DFT results

At the PET-OMAD-S (machine-learned potential) level, orthorhombic Ti2NbRh2Cu2Al [No. 25] (remark: doubtful: it relaxed to a cell whose proportions differ from the given one's by over 8%) shows a Ti3Rh2Cu2Al–Nb3Rh2Cu2Al mixing energy (Pmm2 endmembers as reference) of 1.398 meV per atom.